Calculated properties

B3LYP-D4/C-PCM with no outer waters run on neutral complex [Pt(NO₃)₂(H₂O)₂] in water, square planar, singlet, ligand bound by 2 O; ligand, in any protonation state: nitrate finished: highest vibrational wavenumber in the harmonic approximation = 3725 cm-1